According to r²SCAN, NbMnCoIr (Pmmm) has an average partial charge on niobium by Bader partitioning of 1.23 e, an average partial charge on manganese by Bader partitioning of 0.71 e, an average partial charge on cobalt by Bader partitioning of -0.39 e and an average partial charge on iridium by Bader partitioning of -1.55 e. According to r²SCAN, FeCo3 (P4/mmm) has an average partial charge on iron by Bader partitioning of 0.18 e and an average partial charge on cobalt by Bader partitioning of -0.06 e. According to r²SCAN, ScZr4Zn (P4/mmm) has an average partial charge on scandium by Bader partitioning of 1.00 e, an average partial charge on zirconium by Bader partitioning of 0.12 e and an average partial charge on zinc by Bader partitioning of -1.21 e. According to r²SCAN, La5Ir2Sn2 (Cmce) has an average partial charge on lanthanum by Bader partitioning of 1.32 e, an average partial charge on iridium by Bader partitioning of -1.86 e and an average partial charge on tin by Bader partitioning of -1.43 e. According to r²SCAN, LaYNi4In2 (Pmm2) has an average partial charge on lanthanum by Bader partitioning of 1.28 e, an average partial charge on yttrium by Bader partitioning of 1.63 e, an average partial charge on nickel by Bader partitioning of -0.52 e and an average partial charge on indium by Bader partitioning of -0.41 e. At the r²SCAN level, Ba2SrCaPt (P4/mmm) shows an average partial charge on barium by Bader partitioning of 0.89 e, an average partial charge on strontium by Bader partitioning of -0.33 e, an average partial charge on calcium by Bader partitioning of 0.72 e and an average partial charge on platinum by Bader partitioning of -2.16 e. At the r2SCAN+rVV10 level, LaSnTe (P4/nmm) shows an average partial charge on lanthanum by Bader partitioning of 1.59 e, an average partial charge on tin by Bader partitioning of -0.46 e and an average partial charge on tellurium by Bader partitioning of -1.13 e. At the r²SCAN level, HfTiGe (P-62m) shows an average partial charge on hafnium by Bader partitioning of 1.11 e, an average partial charge on titanium by Bader partitioning of 0.98 e and an average partial charge on germanium by Bader partitioning of -2.09 e. At the r²SCAN level, MoNi6Zn (Pmm2) shows an average partial charge on molybdenum by Bader partitioning of 0.75 e, an average partial charge on nickel by Bader partitioning of -0.19 e and an average partial charge on zinc by Bader partitioning of 0.36 e. At the r²SCAN level, TiCrC2 (P63/mmc) shows an average partial charge on titanium by Bader partitioning of 1.77 e, an average partial charge on chromium by Bader partitioning of 1.32 e and an average partial charge on carbon by Bader partitioning of -1.55 e. According to r²SCAN, ScZrP (P-62m) has an average partial charge on scandium by Bader partitioning of 1.32 e, an average partial charge on zirconium by Bader partitioning of 0.80 e and an average partial charge on phosphorus by Bader partitioning of -2.12 e. According to r2SCAN+rVV10, Ba2In2Bi5 (P4/mmm) has an average partial charge on barium by Bader partitioning of 1.25 e, an average partial charge on indium by Bader partitioning of -0.17 e and an average partial charge on bismuth by Bader partitioning of -0.43 e.